Calculated properties

With PBEsol on HSE06 geometries, we obtain for Sn on Hf's site next to interstitial Cu in monoclinic HfO2 in P21/c (charge 0, spin 1/2, about C1 symmetry, nucleus: Cu with 3 O at 1.97 to 2.03 Å, 1 Sn at 2.45 Å and 2 Hf at 2.75 Å, part of the defect, 2.45 Å from the atom with the most spin) (remark: not checked against measurements; this charge is never the stable one) a copper-63 quadrupolar coupling constant of -25.4 MHz.

With DD-PBE0 on HSE06 geometries, we obtain for the (Cu_{i}–Ca_{Al}) defect complex in alpha-Al2O3 in R-3c (charge -1, spin 1/2, about C3 symmetry, nucleus: Cu with 6 O at 2.10 to 2.24 Å and 1 Al at 2.14 Å, part of the defect, 2.14 Å from the atom with the most spin) (remark: not checked against measurements; this charge is never the stable one) a copper-63 quadrupolar coupling constant of -11.5 MHz.